First-principles data

Calculations on Hg3MgZn3Se7 [P1] with HSE06 hybrid DFT yield a mean bond length at the Mg site for 4-fold coordination of 2.576 Å.
Calculations on Ca2MgCd3Sb4 [Cm] with DFT (PBEsol) yield a mean bond length at the Mg site for 4-fold coordination of 2.866 Å and a mean bond length at the Cd site for 4-fold coordination of 2.886 Å.
Calculations on Hg4Mg2SeTe5 [Cm] with r2SCAN meta-GGA yield a mean bond length at the Mg site for 4-fold coordination of 2.766 Å.
Calculations on PbMg3TeSSe2 [Cm] with r2SCAN meta-GGA yield a mean bond length at the Mg site for 4-fold coordination of 2.621 Å.